First-principles data

## Ti(CH3CH(CH3)OH)N adsorbed on N/Ti-terminated TiN(100)
rev-vdW-DF2 results
d_min(Ti–N), adsorbate Ti to surface N: 1.95 Å
shortest Ti-Ti bond length at the adsorbate/surface interface: 2.75 Å
d_min(N–Ti), adsorbate N to surface Ti: 1.90 Å
longest C-C bond length in the adsorbate: 1.52 Å
Ti-O bond length of the adsorbed species: 2.14 Å
C-O bond length of the adsorbed species: 1.48 Å